Within MACE-MPA-0 (machine-learned potential), Cu3In2AlO6 in C2/m is found to have a ΔH$_{f}$ of -1.54 eV atom⁻¹.

Within PBEsol, Al$_{4}$In$_{2}$WO$_{12}$ in P1, #1 is found to have a ΔH$_{f}$ of -2.44 eV atom⁻¹.

Within r2SCAN, Co$_{4}$Pt$_{2}$TiNiAl$_{8}$ in Imm2, #44 (remark: doubtful: it includes the strain energy of another functional's geometry) is found to have a ΔH$_{f}$ of -0.60 eV atom⁻¹.

Within revPBE, B$_{2}$NP in P3m1, #156 (remark: doubtful: it includes the strain energy of another functional's geometry) is found to have a ΔH$_{f}$ of -0.28 eV atom⁻¹.

CsGaS$_{2}$-mC16 was studied in PET-OMat-S+D3(BJ) (machine-learned potential), where its ΔH$_{f}$ equals -1.16 eV atom⁻¹.

Within r²SCAN+rVV10, PdPtS$_{2}$ in I4$_{1}$22, #98 is found to have a ΔH$_{f}$ of -0.54 eV atom⁻¹.

Within SevenNet-0 (machine-learned potential), Li$_{2}$Pd$_{4}$BiAsO$_{8}$ in P4mm, #99 is found to have a ΔH$_{f}$ of -1.03 eV atom⁻¹.

NaGeTaO5 in C2/c was studied in PBE (remark: doubtful: it includes the strain energy of another functional's geometry), where its ΔH$_{f}$ equals -2.26 eV atom⁻¹.

Hf$_{5}$N$_{5}$O$_{2}$ in C2/m, #12 was studied in r2SCAN, where its ΔH$_{f}$ equals -2.44 eV atom⁻¹.

Within PBEsol, SiGeAs2O in P21 is found to have a ΔH$_{f}$ of -0.54 eV atom⁻¹.

Within PET-OMat-S (machine-learned potential), C49 TiSi2 in Cmcm is found to have a ΔH$_{f}$ of -0.56 eV atom⁻¹. As measured, TiSi2 (orthorhombic, Fddd) has a formation enthalpy of -42.9 kcal/mol.

Within PBE, LiMg$_{2}$ in P6$_{3}$/mmc, #194 is found to have a ΔH$_{f}$ of -0.04 eV atom⁻¹.

Within r2SCAN, niobium pentoxide in Pbam, #55 is found to have a ΔH$_{f}$ of -2.86 eV atom⁻¹. In the lab, Nb2O5 (phase not stated) shows a formation enthalpy of -1903.3 kJ/mol.

Within vdW-DF-cx, Y$_{4}$In$_{4}$AlGaN$_{10}$ in P2/m, #10 (remark: doubtful: it includes the strain energy of another functional's geometry) is found to have a ΔH$_{f}$ of -1.00 eV atom⁻¹.

MgZnO2 in I41/amd was studied in PBEsol, where its ΔH$_{f}$ equals -2.11 eV atom⁻¹.

Within PBEsol, Zr$_{4}$PtZn in C2/m, #12 is found to have a ΔH$_{f}$ of -0.46 eV atom⁻¹.

tetragonal tin monophosphide was studied in optB86b-vdW (remark: doubtful: it includes the strain energy of another functional's geometry), where its ΔH$_{f}$ equals -0.06 eV atom⁻¹.

Within optB88-vdW, ZrMoW$_{2}$Te$_{8}$ in Pm, #6 (remark: doubtful: it includes the strain energy of another functional's geometry) is found to have a ΔH$_{f}$ of -0.19 eV atom⁻¹.

Within LDA, diiron silicide in P$\bar{3}$m1, #164 (remark: doubtful: it includes the strain energy of another functional's geometry) is found to have a ΔH$_{f}$ of -0.47 eV atom⁻¹. In the lab, Fe2Si (phase not stated) shows a formation enthalpy of -77.9 kJ/mol.

AlGa$_{3}$P$_{2}$As$_{2}$ in Fmm2, #42 was studied in LDA, where its ΔH$_{f}$ equals -0.42 eV atom⁻¹.

Sb$_{4}$Se$_{3}$Te$_{3}$ in C2/m, #12 was studied in PBE, where its ΔH$_{f}$ equals -0.18 eV atom⁻¹.

InGaSe$_{2}$ in P3m1, #156 was studied in LDA (remark: doubtful: it includes the strain energy of another functional's geometry), where its ΔH$_{f}$ equals -0.47 eV atom⁻¹.

Within RPBE, SnGeSeS in Amm2, #38 (remark: doubtful: it includes the strain energy of another functional's geometry) is found to have a ΔH$_{f}$ of -0.17 eV atom⁻¹.

Within PBE, TaCu in R$\bar{3}$m, #166 is found to have a ΔH$_{f}$ of 0.27 eV atom⁻¹.